Calculations on Cs3Ta2As4O12I (space group R-3) with r2SCAN meta-GGA yield a calculated bandgap energy of 3.55 eV.
With r2SCAN meta-GGA, we obtain for BaCuMgInSe4 (space group I-4) an E_form of -1.16 eV per atom.
Calculations on BeGa2N2 (space group P3m1) with HSE06 hybrid DFT yield a calculated minimum vertical gap between the valence and conduction bands of 3.07 eV.
With r2SCAN meta-GGA, we obtain for Zr5CN4 (space group I4/m) an E_form of -1.79 eV per atom.
Calculations on Li2Mg22N7F25 (space group Pmm2) with HSE06 hybrid DFT yield a calculated bandgap energy of 4.90 eV.
Calculations on Sc6As5Te (space group C2/m) with r2SCAN meta-GGA yield a magnetic moment per atom of 0.00 Bohr magnetons per atom.
Calculations on Mg6Se5S (space group C2/m) with the study of doping limits (r2SCAN, against HSE06's band edges) yield a depth of the n-type pinning level below the bottom of the conduction band of -0.21 eV and a p-type doping limit above the VBM of -0.01 eV.
With r2SCAN+rVV10, we obtain for rocksaline MgWN2(0001) (remark: may be polar) a γ_surf of 4.00 J/m².
Calculations on Ba3Cu2ScInO5Te2(100) (space group I4mm) with r2SCAN meta-GGA yield a workfunction of 2.86 eV.
With r2SCAN meta-GGA, we obtain for BeThN2 (space group Pna21) an atomic volume of 15.2 Å³ per atom.
Calculations on KWO3F (space group P-6) with r2SCAN meta-GGA yield an E_form of -2.57 eV per atom.
Calculations on ReTcTe4 (space group P-1) with vdW-DF-cx yield an atomic volume of 24.9 Å³ per atom.
Calculations on a hydrogen interstitial defect in AlSb (space group P42/mnm) with the study of a defect (r2SCAN, against HSE06's band edges) yield a ΔE_f of the defect at midgap under optimal growth conditions for its formation of 1.67 eV.
Calculations on In4Ga4(TeO6)3(AsO4)2 (space group R-3) with r2SCAN+rVV10 yield a crystallographic density D_x of 6.40 g/cm³, a formation energy with respect to competing phases of 177 meV per atom and an atomization energy per atom of 4.36 eV per atom.
With DFT (PBEsol), we obtain for HfNbN2 (space group R-3m) a bulk elastic modulus of 310 GPa.
With r2SCAN meta-GGA, we obtain for the (21-30) surface of CaTi2MoN4 (space group P63/mmc) a workfunction of 2.67 eV.
With r2SCAN+rVV10, we obtain for Pt8CuAg15 (space group Cm) an E_form of 0.01 eV per atom.
Calculations on the (112) surface of Ir4Ge5 (space group P-4c2) with RPBE yield an E_ads(H) from RPBE of -0.41 eV, an OH adsorption energy (RPBE) of -0.10 eV and a ΔE_H* − ΔE_OH* from RPBE of -0.31 eV.
With r2SCAN meta-GGA, we obtain for Au3Ti10N9 (space group P4mm) a crystallographic density D_x of 8.08 g/cm³, a formation energy with respect to competing phases of 68 meV per atom, an atomization energy per atom of 6.14 eV per atom and a DOS(E_F) of 0.41 per eV per atom.
Calculations on TmAgS2 (space group Pnma) with a search for surface states (r2SCAN) (remark: may differ on a face or cut of like energy; 4f levels left out) yield a calculated energy range of the band gap covered by surface states of 0.00 eV, a calculated extent of occupied surface states into the band gap of 0.00 eV and a calculated extent of unoccupied surface states into the band gap of 0.00 eV.
Calculations on Ni5RuPt5Cu (space group Pmmm) with r2SCAN meta-GGA yield a largest atom-resolved magnetic moment of 1.78 Bohr magnetons, a saturation magnetization of 0.60 T, a magnitude of the spin polarisation of the Fermi-level density of states of 55 % and an energy of the lowest non-ferromagnetic order relative to the ferromagnetic state of 7 meV per magnetic atom.
With r2SCAN meta-GGA, we obtain for the (001) surface of SrCoGa6 (space group P4/mmm) (no spin) a workfunction of 2.84 eV.
Calculations on KBa4O4(001) (space group I4/m) with r2SCAN meta-GGA yield a workfunction of 1.84 eV.
With r2SCAN+U, we obtain for Ni12Rh2O15 (space group C2/m) a largest atom-resolved magnetic moment of 1.66 Bohr magnetons, a saturation magnetization of 0.00 T and an energy of the lowest non-ferromagnetic order relative to the ferromagnetic state of -83 meV per magnetic atom.
Calculations on Ge2SiN4 (space group P21/m) with r2SCAN meta-GGA yield an atomic volume of 11.7 Å³ per atom.
With r2SCAN meta-GGA, we obtain for the (0001) surface of YNb3Se6 (space group P6322) a γ_surf of 0.91 J/m².
With r2SCAN meta-GGA, we obtain for SrZr2N3(10-10) (space group P63mc) a workfunction of 2.67 eV.
Calculations on ScZrCo2Si2 (space group P-62m) with r2SCAN meta-GGA yield an E_form of -0.74 eV per atom.
Calculations on Mo3Ga2N2(10-10) (space group P-6m2) with r2SCAN meta-GGA yield a γ_surf of 1.55 J/m².
With r2SCAN+U, we obtain for MoO3 (space group P212121) an E_form of -1.90 eV per atom. In experiments on MoO3 (orthorhombic, Pnma), the formation enthalpy is -745 kJ/mol (298 K).
With r2SCANh, we obtain for CaUZr22O24N16 (space group Pm) a calculated bandgap energy of 3.11 eV.
With r2SCAN meta-GGA, we obtain for Pr2Ti3O8Cl2 (space group Pbcn) a G-modulus of 49 GPa and a Young's modulus E of 125 GPa.